Calculated properties

| compound | system | method | Fe-centred 3d character of the orbital holding the additional electron in the structurally relaxed anion [%] | C-centred 2p character of the orbital holding the additional electron in the structurally relaxed anion [%] | O-centred 2p character of the orbital holding the additional electron in the structurally relaxed anion [%] | C-centred 2s character of the orbital holding the additional electron in the structurally relaxed anion [%] | excess-electron orbital RMS radius (optimised anion) [Å] |
|---|---|---|---|---|---|---|---|
| gaseous FeH(CO)4 | name: tetracarbonylhydridoiron | ωB97M-V//ωB97X-D3(BJ) | 54 | 22 | 16 | 4 | 1.6 |